{"formula": "Fm-3m Ag(100) on top of I4/mmm Ba4As2O(001)", "xc": "r²SCAN+rVV10", "shortest distance across [Å]": 2.81, "interface dipole [eV]": 1.76}
{"formula": "P6_3/mcm Zr5Si3(10-11) on top of P6_3/mmc Tm(0001)", "xc": "r²SCAN+rVV10", "work of separation [J/m²]": 2.88, "shortest distance across [Å]": 2.79, "contact potential [eV]": 0.0414}